Simulation summary

We ran r²SCAN+rVV10 + transition-state theory with a kT/h prefactor on a Ga dangling bond (backed by three N) near the interface of SiO2 on GaN(1-100) (0.7 Å into the GaN from interface 2, total charge 0, reaction: Ga• + HF → Ga-F + H) (remark: one path at one site in one model; an end point may not be fully relaxed; more than one step, with one saddle converged; not checked against measurements) and found that its log10 of the forward rate constant (s⁻¹) from the ZPE-corrected barrier at 125 °C is -1.0, its log10 of the forward rate constant (s⁻¹) from the ZPE-corrected barrier at 400 °C is 4.9, its zero-point-corrected log10 of the reverse reaction rate in s⁻¹ at 125 °C is 5.5 and its zero-point-corrected log10 of the reverse reaction rate in s⁻¹ at 400 °C is 8.8.
When missing O atom near the interface of a HfO$_{2}$ film on Ge(001) (depth 2.3 Å in a-HfO$_{2}$ from interface 2, the lower face of Ge(001), with 3 Hf nearest neighbours) is calculated with HSE06 (remark: one site in one model), the net spin moment of the cell at charge +2 is 0.00 μB and the closest Hf–Hf distance across the vacancy at charge +2 is 3.83 Å.
When a C atom (bonded to 3 H and N; one of 2 alike) of intact adsorbed SiMe3(NMe2) on fluorinated ZnO(10$\bar{1}$0) (wurtzite) with F at 11.9 per nm² (adsorption density 0.75 nm⁻²) is calculated with HSE06 ΔSCF on r²SCAN+rVV10 geometries (remark: its lab check passed, but had no case like this; the surface is metastable, as it has a lower form; a bond of the surface opens), the C 1s binding energy (referenced to the vacuum level of the adsorbate-free surface, calibrated to one measured line) is 292.37 eV.
When the band of the rock of CH3 bonded to Ru and Si (mixed with the rock of CH3 bonded to Si; the highest in wavenumber of 3 such; one mode per cell) at the reacting site before the step SiMe3* → SiMe2* + Me* (earlier: SiMe3(NMe2) dissociates at its bond to NMe2) on bare ruthenium (0001) substrate (1.0 nm² supercell) is calculated with r²SCAN+rVV10 (remark: such values missed their lab check in r2SCAN+rVV10), the harmonic vibrational frequency is 830 1/cm and the harmonic frequency with H replaced by D is 675 1/cm.
When the aqueous cleavage of the Sn-O bond of Sn(OH)3-OGa(OH)2(H2O) (a cluster model of an oxide of In, Ga, Zn or Sn, such as IGZO or ITO) by water (3 further explicit waters, in pure water, hydrolysis) is calculated with r²SCAN-D4/SMD//B3LYP-D4 (remark: this method missed its lab check; the change with temperature is unreliable; the metal has fewer neighbors than in many solids, so may react far more easily than its film; the metal may hold too few waters; ωB97M-V's barriers on metals are below measured ones; forms with a further bridge, which can be much lower, were left out), the log10 of the reaction rate per bond in 1/s from the Eyring equation for pure water at 80 °C is 4.9 and the log10 of the reaction rate per bond in 1/s from the Eyring equation for pure water at 160 °C is 6.3.
We ran rev-vdW-DF2//r²SCAN+rVV10 on the reaction Ga(TMEDA)* + 3 F* → Ga vacancy + GaF3(TMEDA)(g) (TMEDA = tetramethylethylenediamine) at a top Ga atom (originally bonded to 6 F) on GaF$_{3}$(01$\bar{1}$2) surface at a six-coordinate site (surface unit cell of 2.01 nm²) (remark: not checked against measurements) and found that its energy required for desorption of the etch product is 4.39 eV.
We ran PBE0-D3(BJ)/SMD//B3LYP-D4 on Si–Si bond cleavage in the silicon cluster model Si(OH)$_{3}$-Si(OH)$_{3}$ by HF in water (microsolvated by 3 extra waters, 1 mol/L etchant, associative route) (remark: this method missed its lab check) and found that its Gibbs free energy of the reactant complex relative to the separated reactants at 25 °C is 13.6 kJ mol⁻¹, its G$_{rel}$ of the 1st TS (forming Si–F bond, 25 °C, zero at separated reactants) is 51.6 kJ mol⁻¹, its Gibbs free energy of the first intermediate (adduct) relative to the separated reactants at 25 °C is 38.2 kJ mol⁻¹, its Gibbs free energy of TS2 (Si–Si bond cleavage) relative to the separated reactants at 25 °C is 83.3 kJ mol⁻¹, its ΔG of the second intermediate vs. separated reactants (bond broken, new group bound to the center, 25 °C) is 56.9 kJ mol⁻¹ and its ΔG(TS3, 2 H transfers) vs. separated reactants at 25 °C is 55.8 kJ mol⁻¹.
When a C atom (in C5HF6O2; bonded to 3 F and C; one of 2 alike) of reacted hexafluoroacetylacetone (enol) (split into C5HF6O2 (on Ti) and H (on O)) on clean anatase TiO$_{2}$(101) surface (adsorption density 0.86 nm⁻²) is calculated with PBEsol ΔSCF on r²SCAN+rVV10 geometries (remark: not checked against measurements; other products may be lower), the core-level shift of C 1s with respect to the C bonded to 3 F and C in gaseous hexafluoroacetylacetone, averaged over 2 such atoms is -1.32 eV.
We ran r²SCAN+rVV10 on a gain peak (mostly the C-H stretch of CH2 bonded to C and N; the higher in wavenumber of 2 such) in the infrared difference spectrum (after less before, reacting groups only, field normal to the surface, 20 cm-1 line width) of the step Ge-H* + Hf(NEtMe)4 → Ge-NEtMe* + HfH(NEtMe)3 on Ge(100)-(2×1)-H phase with all dimers doubly occupied as H–Ge–Ge–H (1.3 nm² supercell) (remark: not checked against measurements; the product may have lower forms) and found that its ΔI$_{IR}$ gained per cell (equal-height single line) is 5.0 km/mol.
We ran one-shot HSE06 on r²SCAN+rVV10 orbitals and geometries on a free-standing (010) film of 6 cation layers cut from polar orthorhombic (Pca21) ZrO2 (polar axis c, 2×1 cell, bare, doped with 2 N for O and 1 O vacancy per 54 Å² cell, dopants in the second cation layer) (remark: not checked against measurements; the doped film is only metastable; the k-mesh can miss a band edge) and found that its dopant-side surface ionization potential is 8.21 eV, its ionization energy (IE) on the side opposite the dopants is 8.47 eV, its surface electron affinity on the side of the slab closer to the dopants is 3.65 eV, its χ (surface far from the dopants) is 3.91 eV and its calculated VBM–CBM gap (counting any surface states) is 4.6 eV.
When a Zn atom (in C2H5Zn; bonded to C, and to O and Ge of the surface) of reacted ZnEt2 (split into C2H5Zn (on Ge and O) and C2H5 (on Si)) on Si$_{0.5}$Ge$_{0.5}$(100) with OH and H coadsorbed at the Si and Ge sites, respectively, of every dimer, on alternate sides of the row (adsorption density 0.82 nm⁻²) is calculated with r²SCAN ΔSCF on r²SCAN+rVV10 geometries (remark: not checked against measurements; one random arrangement of the alloy; other products may be lower), the Zn 2p3/2 BE shift referenced to Zn bonded to 2 C in the free diethylzinc molecule is -1.98 eV, the initial-state part of the Zn 2p3/2 shift (relative to Zn bonded to 2 C in gaseous ZnEt2) is -0.06 eV and the final-state (screening) part of the Zn 2p3/2 shift (relative to Zn bonded to 2 C in gaseous ZnEt2) is -1.92 eV.
When Ge–Ge oxidation in GeH$_{2}$(OH)–GeH$_{3}$ (Ge cluster model) by ClO⁻(aq) (with 3 extra water molecules treated explicitly, 1 mol L⁻¹ etchant, oxidation via a multistep mechanism) is calculated with ωB97M-V/SMD//B3LYP-D4 (remark: this method missed its lab check; only the oxidant's O transfer was searched, and its Cl transfer may be much faster; ωB97M-V's barriers for Ge and SiGe are far above those from measured etch rates), the overall free-energy barrier ΔG‡ (25 °C, largest climb from the reactants or any earlier minimum) is 94.8 kJ mol⁻¹, the log10 k (Eyring, per bond, k in s⁻¹, 25 °C, 1 M etchant) is -3.8 and the log10 k$_{Eyring}$ (second order, per bond, k in L mol⁻¹ s⁻¹, dilute limit, 25 °C) is -3.8.